First-principles data

Hf atom occupying an Cu site in amorphous Cu₅₀Ta₅₀, mean value over the sites sampled
functional: PBEsol on r2SCAN geometries
remark: the same calculation in r2SCAN missed its lab check; a learned potential made the glass; only 1 site gave a value; sites were chosen for an easy hop of the host's atom
activation energy offset from copper self-diffusion by vacancy hopping (migration energy difference minus vacancy binding energy): -0.47 eV

Ge on Cu's site in amorphous Cu50Ta50, mean over sites
functional: PBEsol on r2SCAN geometries
remark: the same calculation in r2SCAN missed its lab check; a learned potential made the glass; only 1 site gave a value; sites were chosen for an easy hop of the host's atom
activation energy offset from copper self-diffusion by vacancy hopping (migration energy difference minus vacancy binding energy): 0.20 eV